Computed values

| crystal | space group | system | theory | remark | result |
|---|---|---|---|---|---|
| Mo2La2C3 | C2/m, #12 | - | PBEsol | - | density of states within about 0.2 eV of the Fermi level 0.414 states/eV per atom |
| AuAgCa2As2 | P-6m2, #187 | - | MS0 | - | density of states within about 0.2 eV of the Fermi level 0.034 states/eV per atom |
| ZnAgSc4 | P4/mmm, #123 | - | r2SCAN+rVV10 | - | density of states within about 0.2 eV of the Fermi level 1.468 states/eV per atom |
| Al2Ti6C | - | film, in (111) orientation,, ~14 Å thick, indexed on the ordered crystal's axes | PBEsol | - | density of states within about 0.2 eV of the Fermi level 1.275 states/eV per atom; spin polarisation near the Fermi level 17.97 %; largest spin moment on one atom 0.297 μB |
| Fe3Al4 | I4/mmm | - | r2SCAN | - | density of states within about 0.2 eV of the Fermi level 0.388 states/eV per atom; spin polarisation near the Fermi level 12.94 %; largest spin moment on one atom 2.259 μB |
| SnNiMn (11-20) surface | P63/mmc, #194 | slab thickness = 8.6 Å | HSE06 | - | density of states within about 0.2 eV of the Fermi level 0.260 states/eV per atom; spin polarisation near the Fermi level 1.39 %; largest spin moment on one atom 4.405 μB |
| BaRhB | P4/nmm | (101) surface, 10.8 Å film | LDA | doubtful | density of states within about 0.2 eV of the Fermi level 0.742 states/eV per atom |
| GeSi8C | R3m | - | PBEsol | - | density of states within about 0.2 eV of the Fermi level 0.091 states/eV per atom |
| Ta5W4Cu | P4/mmm | (110) surface, 9.1 Å film | SOGGA | - | density of states within about 0.2 eV of the Fermi level 0.878 states/eV per atom |
| Bi2SnHg | R-3m, #166 | - | rev-vdW-DF2 | - | density of states within about 0.2 eV of the Fermi level 0.613 states/eV per atom; mean Fermi velocity 9.782 10⁵ m/s; shear modulus (Hill average) 13.22 GPa; Young's modulus (Hill average) 36.06 GPa; elastic constant C11 62.68 GPa; elastic constant C12 30.55 GPa |
| PtTa5 (010) surface | Cmmm, #65 | slab thickness = 13.5 Å | r2SCAN | - | density of states within about 0.2 eV of the Fermi level 0.972 states/eV per atom |
| Al2NiTa (110) surface | P4/mmm, #123 | slab thickness = 4.0 Å | TASK | - | density of states within about 0.2 eV of the Fermi level 0.330 states/eV per atom |
| Ru4NiSi5 | C2/m | (100) surface, 11.7 Å film | HSE06 | - | density of states within about 0.2 eV of the Fermi level 0.253 states/eV per atom |
| Ag3Pt2Sc3 | P-62m, #189 | - | PBEsol | - | density of states within about 0.2 eV of the Fermi level 0.684 states/eV per atom; shear modulus (Hill average) 43.28 GPa; Young's modulus (Hill average) 114.9 GPa; elastic constant C11 183.2 GPa; elastic constant C12 95.11 GPa; elastic constant C13 84.05 GPa |
| ZrSnTe4 | Imma | (110) surface, 5.6 Å film | r2SCAN | doubtful | density of states within about 0.2 eV of the Fermi level 0.319 states/eV per atom |
| TcAg2Br6 | R-3, #148 | two-dimensional structure, 1-layer-thick film | r2SCAN+rVV10 | - | density of states within about 0.2 eV of the Fermi level 1.255 states/eV per atom |
| PdRhTi4 | P4/mmm, #123 | - | HSE12s | - | density of states within about 0.2 eV of the Fermi level 0.483 states/eV per atom |
| Sc2ZrPd | P4/mmm | (110) surface, 9.3 Å film | PBEsol | - | density of states within about 0.2 eV of the Fermi level 0.981 states/eV per atom |
| Co2Ir2Ru (0001) surface | R-3m, #166 | slab thickness = 10.5 Å | r2SCAN | - | density of states within about 0.2 eV of the Fermi level 1.124 states/eV per atom; spin polarisation near the Fermi level -10.37 %; largest spin moment on one atom 2.222 μB |
| Fe4Co4PtNi | Amm2 | (010) surface, 3.6 Å film | HSE06 | - | density of states within about 0.2 eV of the Fermi level 0.285 states/eV per atom; spin polarisation near the Fermi level 9.56 %; largest spin moment on one atom 3.391 μB |
| Pd3CoFe2 (110) surface | P4/mmm, #123 | slab thickness = 11.2 Å | PBEsol | - | density of states within about 0.2 eV of the Fermi level 0.981 states/eV per atom; spin polarisation near the Fermi level -68.59 %; largest spin moment on one atom 3.164 μB |
| MoTaSe4 | Pmma, #51 | two-dimensional structure, thickness of 2 layers | HSE06+D3(BJ) | - | density of states within about 0.2 eV of the Fermi level 0.388 states/eV per atom |
| MnMo2V6 (010) surface | C2/m, #12 | slab thickness = 6.4 Å | r2SCAN | - | density of states within about 0.2 eV of the Fermi level 1.138 states/eV per atom |
| ordered Ta0.5Nb2.5W (100) surface | I4/mmm, #139 | slab thickness = 4.6 Å | PBEsol | - | density of states within about 0.2 eV of the Fermi level 1.416 states/eV per atom |
| AlRh2Mn (110) surface | Fm-3m, #225 | slab thickness = 4.2 Å | LDA | - | density of states within about 0.2 eV of the Fermi level 0.912 states/eV per atom; largest spin moment on one atom 3.927 μB |
| Mo2NbTiN4 | P-6m2, #187 | - | vdW-DF-cx | - | density of states within about 0.2 eV of the Fermi level 0.412 states/eV per atom |
| BiAg5Mg4 (110) surface | P4/mmm, #123 | slab thickness = 4.8 Å | HISS | doubtful | density of states within about 0.2 eV of the Fermi level 0.341 states/eV per atom |
| TaV4Ga3 | Immm | (010) surface, 10.3 Å film | r2SCAN+SOC | - | density of states within about 0.2 eV of the Fermi level 0.831 states/eV per atom |
| HfCrP | - | (001) film, about 8 Å thick | LDA | - | density of states within about 0.2 eV of the Fermi level 0.777 states/eV per atom; largest spin moment on one atom 0.000 μB |
| AlMoWTi (110) surface | F-43m, #216 | slab thickness = 8.8 Å | LDA | - | density of states within about 0.2 eV of the Fermi level 0.777 states/eV per atom |
| Au3V | P63/mmc, #194 | - | r2SCAN | not the ground state | density of states within about 0.2 eV of the Fermi level 0.821 states/eV per atom; spin polarisation near the Fermi level 44.64 %; largest spin moment on one atom 2.535 μB |
| CuTiHf (110) surface | P4/nmm, #129 | slab thickness = 4.3 Å | PBEsol | - | density of states within about 0.2 eV of the Fermi level 1.663 states/eV per atom |